Computed values

Q: What does WC give for orthorhombic ordered Mo0.5W0.5Au2 [Amm2, #38] (remark: doubtful: it includes the strain energy of another functional's geometry)?
A: The energy of mixing ΔE_mix (reference states: MoAu2 and WAu2, both in space group Cmcm) is -1.708 meV/atom.